DFT results

optB88-vdW gives Br1 F6 K2 Te1 (space group Fm-3m) a density of electronic states g(E) within roughly 0.2 eV on either side of the Fermi level of 0.418 states/eV per atom. WC predicts that N3 Nb1 Ta2 (space group P-62m) (strained +3% in shear between [1-100] and [11-20]) has a density of electronic states g(E) within roughly 0.2 eV on either side of the Fermi level of 0.129 states/eV per atom. RPBE gives rocksalt zinc monosulfide (space group Fm-3m) a density of electronic states g(E) within roughly 0.2 eV on either side of the Fermi level of 0.089 states/eV per atom. PBE predicts that Ca2RuNbO6 (space group I4/m) has a density of electronic states g(E) within roughly 0.2 eV on either side of the Fermi level of 0.365 states/eV per atom, a spin polarization near E_F of -93.10 % and a largest local magnetic moment (spin contribution) of 0.594 Bohr magnetons. AM05+SOC predicts that Sn (space group Pm-3m) has a density of electronic states g(E) within roughly 0.2 eV on either side of the Fermi level of 0.528 states/eV per atom and an average Fermi velocity of 13.41 10⁵ m/s. LAK gives Be3 Bi1 Sb1 (space group Pmm2) a density of electronic states g(E) within roughly 0.2 eV on either side of the Fermi level of 0.110 states/eV per atom. r2SCAN gives Heusler YAu2In a density of electronic states g(E) within roughly 0.2 eV on either side of the Fermi level of 0.391 states/eV per atom and an average Fermi velocity of 8.877 10⁵ m/s. PBEsol gives Au1 In1 S2 (space group P3m1) a density of electronic states g(E) within roughly 0.2 eV on either side of the Fermi level of 0.190 states/eV per atom. revTPSS gives rock-salt TiN (space group Fm-3m) a density of electronic states g(E) within roughly 0.2 eV on either side of the Fermi level of 0.410 states/eV per atom and an average Fermi velocity of 7.269 10⁵ m/s. r2SCAN+D3(BJ) predicts that Mo2 Nb1 S3 Se3 (space group P3m1) (biaxially strained by +2.25% in the (0001) plane) has a density of electronic states g(E) within roughly 0.2 eV on either side of the Fermi level of 0.293 states/eV per atom, a strain energy of 14.18 meV/atom and an average in-plane stress (tensile positive) of 5.237 GPa. PBE+D3(BJ) gives a two-dimensional (2D) nanosheet of germanium a density of electronic states g(E) within roughly 0.2 eV on either side of the Fermi level of 0.173 states/eV per atom. PBE gives Ba1 Na2 O4 Sn1 (space group P-6m2) (in the unit cell of Na2PbSnO4) a density of electronic states g(E) within roughly 0.2 eV on either side of the Fermi level of 0.115 states/eV per atom.